ωB97M-V//r²SCAN+rVV10 predicts that Br2 adsorbed on bare monoclinic ZrO2(-111) (coverage 0.75 per nm², reacted: split into Br (on Zr) and Br (on O and Zr), 1 Br-Br bond opened) (remark: not checked against measurements; other products may be lower) has a reactive adsorption energy from the gas (negative if exothermic) of -1.17 eV.